Computed values

RPBE gives the (001) facet of Ca2SmNi2 (C2/m) (remark: on (001), nearest to Ni) a DFT-RPBE N2 dissociation barrier relative to the adsorbed molecule of 0.36 eV, a transition-state energy ETS for dissociative adsorption of N2 with the RPBE functional of -0.23 eV and a RPBE energy of N2 fragments coadsorbed on neighboring sites of -1.41 eV.
RPBE gives the (001) surface of ThTcRuP2 (I-4m2) (remark: on the Th side of (001), nearest to P and Th) a DFT-RPBE N2 dissociation barrier relative to the adsorbed molecule of 0.46 eV, a transition-state energy ETS for dissociative adsorption of N2 with the RPBE functional of -0.11 eV and a RPBE energy of N2 fragments coadsorbed on neighboring sites of -1.70 eV.
RPBE predicts that the (11-21) facet of Y3PdAg2In3 (P-6) (remark: on the YPdAg side of (11−21), nearest to Y) has a DFT-RPBE N2 dissociation barrier relative to the adsorbed molecule of 1.07 eV, a DFT-RPBE N2 dissociation barrier starting from the gas-phase molecule of 0.83 eV, a RPBE energy of N2 fragments coadsorbed on neighboring sites of -0.65 eV and a transition-state energy ETS for dissociative adsorption of N2 with the RPBE functional of 0.83 eV.
RPBE gives the (001) surface of TbPdSb2 (P4/nmm) a DFT-RPBE N2 dissociation barrier relative to the adsorbed molecule of 2.72 eV, a DFT-RPBE N2 dissociation barrier starting from the gas-phase molecule of 2.48 eV, a RPBE energy of N2 fragments coadsorbed on neighboring sites of 1.71 eV, a transition-state energy ETS for dissociative adsorption of N2 with the RPBE functional of 2.48 eV and a RPBE molecular adsorption energy of N2 of -0.24 eV.
RPBE predicts that the (0001) surface of LaRh3 (R-3m) has a DFT-RPBE N2 dissociation barrier relative to the adsorbed molecule of 2.19 eV, a DFT-RPBE N2 dissociation barrier starting from the gas-phase molecule of 1.12 eV, a RPBE energy of N2 fragments coadsorbed on neighboring sites of 0.73 eV, a transition-state energy ETS for dissociative adsorption of N2 with the RPBE functional of 1.12 eV and a RPBE molecular adsorption energy of N2 of -1.07 eV.
RPBE predicts that the (210) surface of LaMgSn (Pnma) (remark: on (210), next to La and Mg) has a DFT-RPBE N2 dissociation barrier relative to the adsorbed molecule of 1.13 eV.
RPBE gives the (201) facet of Sm2Pd2Pb (P4/mbm) a DFT-RPBE N2 dissociation barrier relative to the adsorbed molecule of 2.15 eV, a DFT-RPBE N2 dissociation barrier starting from the gas-phase molecule of 1.99 eV, a RPBE energy of N2 fragments coadsorbed on neighboring sites of 0.62 eV, a transition-state energy ETS for dissociative adsorption of N2 with the RPBE functional of 1.99 eV and a RPBE molecular adsorption energy of N2 of -0.16 eV.